Computed values

CoSF (P3m1), lattice fixed to that of IrSF by rVV10 (remark: without LO-TO splitting) -> highest zone-center phonon frequency 396 cm-1
Ca2AgSn (P4/mmm) by BLYP (remark: doubtful) -> mean Fermi velocity 7.029 10⁵ m/s
ordered TiNbSe$_{0.5}$S$_{0.5}$ (Imma) by HSE12s -> calculated band gap 0.00 eV
MoLi$_{3}$O$_{3}$F$_{3}$ (R3), at 4.5 GPa by r2SCAN -> change in volume -5.669 %